Calculated properties

When Rh₃Cr (P6₃/mmc, #194) is calculated with GGA-PBEsol, the volume is 13 Å³ per atom.
When Ta4AuSiC2 (P-6m2) is calculated with GGA-PBEsol, the lowest optical phonon at the zone centre (negative if imaginary) is 65.15 cm⁻¹, the resistivity from phonons at 300 K (in the basal plane) is 32.63 μΩ cm, the resistivity from phonons at 300 K (along c) is 74.15 μΩ cm, the electron-phonon coupling constant λ is 0.581 and the electrons' mean free path at 300 K is 4.090 nm.